First-principles data

interfacial Be occupying the Ga site at the Pt(001)/GaAs(001) contact, sheet concentration of 1.56×10¹⁴ atoms/cm² by r²SCAN (remark: a nearly equal site gives another shift; the reference site may not be converged; a lone dopant may differ; an idealized interface; this method failed its lab check on Si and Ge) → energy of segregation to the interface from within GaAs -0.45 eV
B-doped Y3Ge5(0001)/Ge(111) interface (B on Ge site), sheet concentration of 1.2×10¹⁴ atoms/cm² by r²SCAN (remark: the reference site may not be converged; an idealized interface; this method failed its lab check) → segregation energy from bulk Ge -0.37 eV
Pt substituting for Ti at the TiN(001)/Si(001) interface, sheet concentration of 0.67×10¹⁴ atoms/cm² by r²SCAN (remark: the contact is strongly strained; an idealized interface; this method failed its lab check) → energy of segregation to the interface from within TiN -4.24 eV
substitutional Si on the Al or Ga site at the AlAs/GaAs(001) heterointerface, sheet concentration of 1.56×10¹⁴ atoms/cm² by HSE06 → energy of segregation to the interface from within GaAs 0.00 eV, energy of segregation to the interface from within AlAs -0.01 eV, solute energy within AlAs referenced to that within GaAs 0.02 eV
TiN(001) film on InP(001) substrate, Ge on the In site at the interface, sheet concentration of 1.43×10¹⁴ atoms/cm² by HSE06 (remark: a nearly equal site gives another shift; an idealized interface; the same calculation in r2SCAN failed its lab check on Si and Ge) → energy of segregation to the interface from within InP -0.47 eV
substitutional P on the As site at the In0.5Al0.5As/In0.5Ga0.5As(001) interface, sheet concentration of 1.44×10¹⁴ atoms/cm² by r²SCAN → energy of segregation to the interface from within In0.5Ga0.5As -0.06 eV, energy of segregation to the interface from within In0.5Al0.5As 0.00 eV, solute energy within In0.5Al0.5As referenced to that within In0.5Ga0.5As -0.06 eV, shift of the VBO and CBO (In0.5Al0.5As − In0.5Ga0.5As) 0.00 eV
ZrB2(0001) film on GaN(0001) substrate, C on the N site at the interface, sheet concentration of 2.85×10¹⁴ atoms/cm² by HSE06 (remark: the reference site may not be converged; a lone dopant may differ; an idealized interface; the same calculation in r2SCAN failed its lab check on Si and Ge) → energy of segregation to the interface from within GaN -1.35 eV
Ge-doped Sc3Si5(11-20)/Si(001) interface (Ge on Si site), sheet concentration of 0.56×10¹⁴ atoms/cm² by r²SCAN (remark: an idealized interface; this method failed its lab check) → segregation energy from bulk Si -0.22 eV, energy of segregation to the interface from within Sc3Si5 -0.16 eV, electron Schottky barrier height shift, doped minus undoped 0.01 eV